- orthorhombic Hf3PN6 in Cmc21, no. 36: DFT-r2SCAN maximum ρλ over the transport axes 923 ×10⁻¹⁶ Ω m²
- hexagonal Ag15Pt in P-6m2, no. 187: DFT-r2SCAN maximum ρλ over the transport axes 13.1 ×10⁻¹⁶ Ω m²
- tetragonal MgLa4 in I4/m, no. 87: DFT-r2SCAN maximum ρλ over the transport axes 17.4 ×10⁻¹⁶ Ω m²
- tetragonal Yb4As2O in I4/mmm, no. 139: DFT-r2SCAN maximum ρλ over the transport axes 338 ×10⁻¹⁶ Ω m²
- SrCuGe in P-6m2: DFT-r2SCAN maximum ρλ over the transport axes 37.9 ×10⁻¹⁶ Ω m²
- tetragonal In3Pd4Sc in I4/mmm, no. 139: DFT-r2SCAN maximum ρλ over the transport axes 22.2 ×10⁻¹⁶ Ω m²
- orthorhombic ZnSrGe2 in Cmcm, no. 63: DFT-r2SCAN maximum ρλ over the transport axes 54.4 ×10⁻¹⁶ Ω m²
- monoclinic Ga2Pt2Ni3 in C2/m, no. 12: DFT-r2SCAN maximum ρλ over the transport axes 15.6 ×10⁻¹⁶ Ω m², transport spin polarization 48 %
- tetragonal Sn4Au3Sr2Ge in P-4m2, no. 115: DFT-r2SCAN maximum ρλ over the transport axes 59.2 ×10⁻¹⁶ Ω m²
- rhombohedral Y8Sb3AsTe4 in R-3m, no. 166: r²SCAN+rVV10 maximum ρλ over the transport axes 25.6 ×10⁻¹⁶ Ω m²
- La2Mn3FeGe4 in P-4m2: DFT-r2SCAN maximum ρλ over the transport axes 300 ×10⁻¹⁶ Ω m²
- Pr2AuP3 in Pnma: DFT-r2SCAN maximum ρλ over the transport axes 276 ×10⁻¹⁶ Ω m²
- rhombohedral NiCo3Ti4 in R-3m, no. 166: DFT-r2SCAN maximum ρλ over the transport axes 14.8 ×10⁻¹⁶ Ω m², transport spin polarization 59 %
- hexagonal Ga2La in P6/mmm, no. 191: DFT-r2SCAN maximum ρλ over the transport axes 24.3 ×10⁻¹⁶ Ω m²
- monoclinic Bi5Sc6Sb in C2/m, no. 12: r²SCAN+rVV10 maximum ρλ over the transport axes 53.4 ×10⁻¹⁶ Ω m²
- triclinic Ge14Si15P3 in P1, no. 1: DFT-r2SCAN maximum ρλ over the transport axes 116 ×10⁻¹⁶ Ω m²
- orthorhombic In2Pd2Sr in Pnma, no. 62: DFT-r2SCAN maximum ρλ over the transport axes 32.7 ×10⁻¹⁶ Ω m²
- Pd8Si in I4/mmm: DFT-r2SCAN maximum ρλ over the transport axes 8.33 ×10⁻¹⁶ Ω m²
- monoclinic RhSr4Sb in C2/c, no. 15: DFT-r2SCAN maximum ρλ over the transport axes 95.2 ×10⁻¹⁶ Ω m², transport spin polarization 17 %
- Y2Co2B2C in C2/m: DFT-r2SCAN maximum ρλ over the transport axes 33.4 ×10⁻¹⁶ Ω m²
- orthorhombic Sn2Pd8Mg in Immm, no. 71: DFT-r2SCAN maximum ρλ over the transport axes 17.1 ×10⁻¹⁶ Ω m²
- monoclinic Zn3Rh2Ba2 in C2/m, no. 12: DFT-r2SCAN maximum ρλ over the transport axes 31.8 ×10⁻¹⁶ Ω m²
- tetragonal AgSc3C in I4/mcm, no. 140: DFT-r2SCAN maximum ρλ over the transport axes 23.7 ×10⁻¹⁶ Ω m², transport spin polarization 6 %
- monoclinic Ga2Cu4Ba3 in C2/m, no. 12: DFT-r2SCAN maximum ρλ over the transport axes 52.3 ×10⁻¹⁶ Ω m²
- monoclinic AuIrSr6 in C2/m, no. 12: r²SCAN+rVV10 maximum ρλ over the transport axes 37.6 ×10⁻¹⁶ Ω m²
- monoclinic SnGa2Pd8 in C2/m, no. 12: DFT-r2SCAN maximum ρλ over the transport axes 15.5 ×10⁻¹⁶ Ω m²
- hexagonal Ga6Ti in P63/mmc, no. 194: DFT-r2SCAN maximum ρλ over the transport axes 23.6 ×10⁻¹⁶ Ω m²
- tetragonal Sn2Pt9Hf in P4/mmm, no. 123: DFT-r2SCAN maximum ρλ over the transport axes 50.3 ×10⁻¹⁶ Ω m²
- hexagonal Pb3ZnLa5 in P63/mcm, no. 193: DFT-r2SCAN maximum ρλ over the transport axes 72.0 ×10⁻¹⁶ Ω m², transport spin polarization 55 %
- PdPt6B3 in P1: DFT-r2SCAN maximum ρλ over the transport axes 24.1 ×10⁻¹⁶ Ω m²
- USiAsO in Pmmn: DFT-r2SCAN maximum ρλ over the transport axes 983 ×10⁻¹⁶ Ω m²
- LaIr2Si in Cmcm: DFT-r2SCAN maximum ρλ over the transport axes 38.6 ×10⁻¹⁶ Ω m²